With r2SCAN+rVV10, we obtain for the etch step (*O)SiF3 + H(g) → *O• + SiHF3(g) (H• breaking the last Si-O back bond, from the Si side; once the site has reacted with 1 HF) on (0001) face of alpha-quartz SiO2 bearing 9.7 fluorine atoms per square nanometer (simulation cell of 1.44 nm²) (remark: one edge is a state of the slab's back) a lowest unoccupied level of the slab (after the step, with any gaseous product gone, relative to vacuum) of -7.00 eV.

Calculations on the reaction O-Ti(NMe2)3* + H2O → O-Ti(NMe2)2(OH)* + HNMe2 (co-reactant's ligand exchange; following O-H* + Ti(NMe2)4 → O-Ti(NMe2)3* + HNMe2; the grafted Ti is bonded to two O and one OH of the surface) on (001) surface of monoclinic ZrO2, hydroxylated with 7.5 bridging OH per nm² (in-plane supercell area of 1.07 nm²) with HSE06-D3(BJ)//r2SCAN+rVV10 yield a lowest unoccupied level of the slab (after the step, with any gaseous product gone, relative to vacuum) of -2.12 eV.

With HSE06-D3(BJ)//r2SCAN+rVV10, we obtain for the etch step (*Si)2(*SiCl)Si• + PF5(g) → (*Si)2(*SiCl)SiF + PF4(g) (the dangling bond taking F from PF5) on Cl/Si(100)-(2×1) with Cl-Si-Si-Cl dimers (simulation cell of 1.18 nm²) (remark: its k-points omit Γ, so the gap may be too wide) a lowest unoccupied level of the slab (after the step, with any gaseous product gone, relative to vacuum) of -4.66 eV.

Calculations on the reaction GeH3SiH3(g) + H* → SiH3* + GeH4(g) (exchange with a surface group; the molecule's Si atom gives one of its own H atoms to the leaving group, and takes the surface's) at a surface Ge atom next to Si on 2×1-reconstructed silicon (001) surface passivated with hydrogen (in-plane supercell area of 2.36 nm²) with HSE06-D3(BJ)//r2SCAN+rVV10 (remark: its k-points omit Γ, so the gap may be too wide) yield a lowest unoccupied level of the slab (after the step, with any gaseous product gone, relative to vacuum) of -3.20 eV.